First-principles data

r2SCAN run on amorphous oxide of In and Zn in the atomic ratio 1:2, Zn atom (bonded to 4 O; 3.61 Å from the defect) at an O vacancy holding two H (charge +2; as one H on metal and a hydroxyl; the missing O was bonded to 1 In and 3 Zn; nearest metals Zn at 1.9 Å, Zn at 2.0 Å, In at 2.2 Å, Zn at 2.2 Å and Zn at 2.8 Å) (remark: such values missed their lab check; a learned potential made the glass) finished: ⁶⁷Zn quadrupolar coupling constant C_Q = 36.1 MHz, EFG tensor asymmetry = 0.28
r2SCAN run on amorphous In-Ga-Zn oxide (In:Ga:Zn = 2:1:2), Zn atom (bonded to 3 O; to 4 O without the defect; 1.99 Å from the defect) at an O vacancy (charge 0; the missing O was bonded to 1 In, 1 Ga and 1 Zn; nearest metals Ga at 1.6 Å, In at 1.6 Å, Zn at 2.0 Å, In at 3.3 Å and Zn at 3.4 Å) (remark: such values missed their lab check; a learned potential made the glass) finished: ⁶⁷Zn quadrupolar coupling constant C_Q = 27.2 MHz, EFG tensor asymmetry = 0.81
LAK on r2SCAN geometries run on amorphous oxide of Ga and Zn in the atomic ratio 1:2, Zn atom (bonded to 4 O; 3.36 Å from the defect) at an O vacancy holding one H (charge +1; as H on metal; the missing O was bonded to 1 Ga and 2 Zn; nearest metals Ga at 1.7 Å, Zn at 2.0 Å, Zn at 2.1 Å, Ga at 3.0 Å and Zn at 3.4 Å) (remark: such values missed their lab check; a learned potential made the glass) finished: ⁶⁷Zn quadrupolar coupling constant C_Q = 14.2 MHz
LAK on r2SCAN geometries run on amorphous oxide of In and Zn in the atomic ratio 1:5, Zn atom (bonded to 5 O; to 4 O without the defect; 2.41 Å from the defect) at interstitial H (charge -1; as a hydroxyl; nearest metals Zn at 2.4 Å, Zn at 2.4 Å, Zn at 2.7 Å, Zn at 2.7 Å and Zn at 3.0 Å) (remark: such values missed their lab check; a learned potential made the glass; it may ionize in a larger cell; metals trap two of the electrons, and in HSE06 such forms are almost never as stable as charge +1; includes a lasting rearrangement of the glass) finished: ⁶⁷Zn quadrupolar coupling constant C_Q = -7.5 MHz